DFT results

According to r²SCAN, Sn2Si3C4Ge (R3m) has a density of states within about 0.2 eV of the Fermi level of 0.103 states/eV per atom. According to PBE, AsLiMn(100) (P4/nmm) (3.8 Å thin film) (remark: not the ground state) has a density of states within about 0.2 eV of the Fermi level of 0.723 states/eV per atom, a spin polarisation near the Fermi level of -17.13 % and a largest spin moment on one atom of 2.976 μB. At the PBEsol level, the (100) surface of HfNiGe2 (Pmn21) (3.9 Å film) shows a density of states within about 0.2 eV of the Fermi level of 0.514 states/eV per atom. At the PBE level, the (001) surface of Hf2ZrCN2 (I4/mmm) (20.8 Å film) shows a density of states within about 0.2 eV of the Fermi level of 0.244 states/eV per atom. According to PBEsol, CoMnN2(11-20) (R3m) (4.5 Å thin film) (remark: doubtful) has a density of states within about 0.2 eV of the Fermi level of 0.805 states/eV per atom. At the PW91 level, rock-salt CdO(001) (11.6 Å thin film) shows a density of states within about 0.2 eV of the Fermi level of 0.049 states/eV per atom. At the PBEsol level, a (001) film of TiSi2 (about 7 Å thick) shows a density of states within about 0.2 eV of the Fermi level of 0.456 states/eV per atom. According to PBE, AlCrMo(110) (I4mm) (6.5 Å thin film) (remark: doubtful) has a density of states within about 0.2 eV of the Fermi level of 0.808 states/eV per atom.